Computed values

1. Cs2AgAuTe2 (P-6m2), -1% uniaxial strain along [0001]: HSE06 volume 37.1 Å³ per atom
2. Zr2TiNbN4 (P3m1): r²SCAN+SOC volume 11.1 Å³ per atom